Computed values

Formula; System; Theory; Remark; log10 of an upper bound on the high-pressure rate constant in s⁻¹ at 200 °C; log10 of an upper bound on the high-pressure rate constant in s⁻¹ at 300 °C; log10 of an upper bound on the high-pressure rate constant in s⁻¹ at 400 °C
the gas-phase reaction GeMe3(CF3) → GeMe3 + CF3; -; a collision-limit estimate on CCSD(T)//PBE0-D3(BJ); not checked against measurements; -19.1; -12.4; -7.7
gas-phase reaction ReBr(CO)5 → Re(CO)5 + Br; -; a collision-limit estimate on r²SCAN-D4//PBE0-D3(BJ); not checked against measurements; -15.6; -9.9; -5.9
gas-phase reaction SiCpMe3 → SiCpMe2 + Me; -; a collision-limit estimate on ωB97M-V//PBE0-D3(BJ); not checked against measurements; -24.7; -17.2; -11.8
gas-phase reaction NbCl4Br → NbCl4 + Br; -; a collision-limit estimate on ωB97M-V//PBE0-D3(BJ); not checked against measurements; -4.1; -0.4; 2.1
the gas-phase reaction RhCl(cod) → Rh(cod) + Cl; cod: 1,5-cyclooctadiene; a collision-limit estimate on r²SCAN-D4//PBE0-D3(BJ); not checked against measurements; -28.5; -20.6; -15.0
the gas-phase reaction Hf(NMe2)3(OiPr) → Hf(NMe2)3 + OiPr; -; a collision-limit estimate on CCSD(T)//PBE0-D3(BJ); not checked against measurements; -38.9; -28.7; -21.5
gas-phase reaction BF(OH)2 → B(OH)2 + F; -; a collision-limit estimate on ωB97M(2)//PBE0-D3(BJ); not checked against measurements; -60.0; -46.5; -37.0
gas-phase reaction ZnEtCl → ZnCl + Et; -; a collision-limit estimate on PBE0-D3(BJ); not checked against measurements; -11.6; -6.3; -2.6
the gas-phase reaction TiF4(NCMe) → TiF4 + MeCN; NCMe: acetonitrile; a collision-limit estimate on r²SCAN-D4//PBE0-D3(BJ); not checked against measurements; 11.3; 12.3; 13.0
gas-phase reaction AlCl3 → AlCl2 + Cl; -; a collision-limit estimate on ωB97M-V//PBE0-D3(BJ); not checked against measurements; -36.6; -27.2; -20.6
gas-phase reaction GaCl3(py) → GaCl3 + pyridine; py: pyridine; a collision-limit estimate on r²SCAN-D4//PBE0-D3(BJ); not checked against measurements; 1.8; 4.6; 6.6
the gas-phase reaction ZrCl3(Me-amd) → ZrCl3 + Me-amd; Me-amd: N,N'-dimethylacetamidinato; a collision-limit estimate on PBE0-D3(BJ); not checked against measurements; -30.6; -21.9; -15.9
gas-phase reaction Mo(OMe)5 → Mo(OMe)4 + OMe; -; a collision-limit estimate on CCSD(T)//PBE0-D3(BJ); "not checked against measurements; a ground state's spin is unsure"; -16.0; -10.1; -6.0
the gas-phase reaction MoCl5(NMe3) → MoCl5 + NMe3; -; a collision-limit estimate on ωB97M(2)//PBE0-D3(BJ); not checked against measurements; 7.9; 9.7; 11.0
the gas-phase reaction Zr(NHMe)(NMe2)3 → Zr(NMe2)3 + NHMe; -; a collision-limit estimate on ωB97M(2)//PBE0-D3(BJ); not checked against measurements; -24.4; -16.9; -11.6
gas-phase reaction [Mg(OH)2]2 → 2 Mg(OH)2; -; a collision-limit estimate on ωB97M(2)//PBE0-D3(BJ); not checked against measurements; -12.5; -7.0; -3.2